Calculations on the reaction Zn(iPr-amd)(C2H5)* → Zn(C2H5)* + iPr-amd* on Cu(111) (iPr-amd: N,N'-diisopropylacetamidinate) with rev-vdW-DF2 yield a Zn-N bond length in the transition state (breaking bond) of 2.48 Å, an imaginary frequency of the transition state (magnitude, rigid slab) of 39 cm^-1, a net adsorbate charge at the transition state from Bader analysis of -0.19 e and a ΔE_ZPE‡ for the forward reaction of 0.02 eV.